crystal & space group & case & method & remark & result \\
\hline
bilayer of BiTeBr (Te-Bi-Br from the bottom) with its upper layer shifted 7/12 of the cell's long diagonal from AbC CbA stacking & - & sites lettered from the bottom, anions in capitals, AbC AcB is at 1/3 & r2SCAN+rVV10 & not checked against measurements & energy difference relative to the AbC AcB stacking configuration 7.71 meV per unit cell; d_int (distance between the layers' facing atomic planes) 3.239 angstrom; change in electrostatic potential from the bottom vacuum to the top vacuum -1580.9 mV \\
W(110) clean surface & - & reaction F* + SiMe3* → SiMe3F (ligand's removal by a reducing agent's fragment; following SiMe3F → SiMe3* + F*; the grafted Si is bonded to three W of the surface), periodic surface cell, 1.13 nm² & r2SCAN+rVV10 & - & net Bader charge of the reacting Si atom at the saddle point 1.87 e; net Bader charge of the reacting F atom at the saddle point -0.76 e \\
monoclinic ZrO2(-111) hydroxylated to 4.5 bridged OH groups/nm² & - & C atom (bonded to H, O and C, and to O of the surface) of intact adsorbed butanal, adsorbate coverage of 0.75 per nm² & HSE06 ΔSCF on r2SCAN+rVV10 geometries & its lab check passed, but had no case like this; a bond of the surface opens & C 1s core-level binding energy (CLBE, from the surface's pre-adsorption vacuum level, aligned to one measured peak) 292.44 eV \\
transition state of the gas-phase ligand exchange SiH2I2 + Si(CH3)3(N(CH3)2) → SiHI2N(CH3)2 + SiH(CH3)3 & - & on the singlet surface & ωB97X-D3(BJ) & - & length of the developing silicon–hydrogen bond 1.65 angstrom; Mayer's bond order for the nascent silicon-hydrogen bond 0.50 \\
Y_1 on clean InP(110) & - & - & rev-vdW-DF2 & the same calculation in r2SCAN+rVV10 missed its lab check on metal adatoms; the adatom is metastable, as it's lower once it enters or rearranges the surface; it lies within the top layers, so is no ordinary adatom & adatom adsorption energy, E_ads = E(slab+atom) − E(slab) − E(atom) -4.689 eV \\
(2 × 2) reconstruction of H-covered GaP(001) & - & reaction Si2H6(g) + H* → SiH3* + SiH4(g) (exchange with a surface group; the molecule's Si atom bonds to the surface group's H atom, and the rest of the molecule stays on the surface) at a surface P atom, every dimer carrying one H, 1.18 nm² lateral cell & transition-state theory on HSE06-D3(BJ)//r2SCAN+rVV10 & not checked against measurements & log10 of the number of barrier crossings per second per free site from the gas at 1 Torr and 400 °C -6.0; log10 of the number of barrier crossings per second per free site from the gas at 1 Torr and 550 °C -4.3; log10 of the number of barrier crossings per second per free site from the gas at 1 Torr and 700 °C -3.1; log10 of the rate constant (s⁻¹) for reaction from the adsorbed state at 400 °C -0.4; log10 of the rate constant (s⁻¹) for reaction from the adsorbed state at 550 °C 2.1; log10 of the rate constant (s⁻¹) for reaction from the adsorbed state at 700 °C 3.8 \\
hydrogenated amorphous carbon with 36 atomic percent hydrogen (simulated as C96H54) & - & reaction C-C + HBr → C-Br + H-C of one molecule with one C-C bond, one bond chosen as typical (1.57 Å), attacked C coordinated by 1 H and 3 C, leaving C by 4 C, angles to the bond 98°, 104°, 121° & r2SCAN+rVV10 & not checked against measurements; the glass is a bond-switching model & ΔE(free molecule + empty glass → pre-reaction complex) 1.38 eV \\
monoclinic hafnium oxide & P21/c & complex of nitrogen substituting for oxygen and calcium substituting for hafnium, charge 0, spin 1/2, on the O site with 3 Hf at a mean 2.08 Å, about C1 symmetry, nucleus: O with 3 Hf at 2.02 to 2.12 Å, 2.61 Å from the atom with the most spin & HSE06 hybrid DFT & - & l = 1 component of the spin population in the atom's PAW sphere 0.011 electrons \\
ruthenium aluminide & Pm-3m & substitutional Mn-Mn pair on Al sites, CsCl type, 108-site supercell, r = 3.02 Å (lattice-site distance 2.98 Å), 4 common host neighbours, ferromagnetic configuration & r2SCAN meta-GGA & not checked against measurements & energy of the antiparallel-moment state relative to this magnetic state 0.009 eV \\
reaction MoO2(acac)2* → MoO(acac)2* + O* on Mo(110) precovered with 1.7 acac per nm² & - & 1.75 nm² cell, acac: acetylacetonate & harmonic transition-state theory on rev-vdW-DF2 & this method missed its lab check on clean surfaces' barriers; the saddle has no imaginary mode on a rigid slab; the layer rearranges into a higher form than its reference, and a lower one may exist; the search may have missed a lower arrangement of the layer; may be too fast, as any rise to the separated fragments isn't counted & log10 k_f(200 °C) in s⁻¹ 4.2; log10 k_f(300 °C) in s⁻¹ 5.7; log10 k_f(400 °C) in s⁻¹ 6.7; decadic logarithm of the reactive sticking coefficient at 300 °C in the absence of blocking by the layer 0.0 \\
low-cristobalite SiO2(101) functionalized with 2.4 Me3SiO and 2.4 OH per square nanometre & - & one impact of a neutral 25 eV Ar atom, incidence along the normal, b = 0.87 Å to H at height 2.2 Å above the top and b = 1.28 Å to C at height 1.2 Å above the top, aimed 0.1 Å from the highest Si atom, slab at 0 K & r2SCAN molecular dynamics & not checked against measurements; one trajectory, not a mean & outgoing angle of the reflected argon atom with respect to the surface normal 39 degrees; θ_scat of reflected Ar (measured from the incident direction) 141 degrees; exit angle of the CH3 ejected from the front (from the normal) 33 degrees \\
HfHCl2(ads) → HfHCl(ads) + Cl(ads) on HfN(100) with mixed Hf/N termination & - & - & optB88-vdW//rev-vdW-DF2 & this method puts whole depositions too far uphill & reaction energy with each species adsorbed separately 0.24 eV \\
V_SiH complex close to the SiO2-on-polar-4H-SiC interface & - & distance from interface 1 0.7 Å, within 4H-SiC, (0001) Si-face in contact with SiO2 & HSE06 hybrid DFT & one site in one model; includes a wider rearrangement of the stack; its rebonding leaves an atom further out short of a bond; a broken-symmetry spin state; not checked against measurements & binding energy with respect to atomic H (positive = exothermic binding), q = -1 → -1 4.14 eV \\
fcc Cu Σ13 (510)[001] symmetric tilt grain boundary containing P & - & Cu substitutional site, 1.2 Å off the boundary plane, 1 solute/0.98 nm² & r2SCAN meta-GGA & this method missed its lab check & energy change on moving the solute from a substitutional site in bulk Cu to the segregation site -0.81 eV \\
dissociation of adsorbed CH3CH2I into CH2CH2I* and H* on Ru(0001) bearing 1.3 2,4-dimethylpentadienyl per nm² & - & 1.59 nm² cell, dmpd: 2,4-dimethylpentadienyl & rev-vdW-DF2 & this method missed its lab check on clean surfaces' barriers; the saddle is mainly another motion than the bond's breaking; a reactant or product has no intact minimum; the clean surface's cell may differ in width; the clean surface's value is doubtful; further bonds break past the saddle & ΔE_a,app (covered − clean), with gas-phase reference states 0.21 eV \\
a 2-atom Sb cluster on bare rutile TiO2(110) & - & unreacted with the surface & DFT (PBEsol) & the same calculation in r2SCAN+rVV10 missed its lab check; depends on the slab's thickness & energy of the heaped or upright form relative to the flat-lying form 0.54 eV \\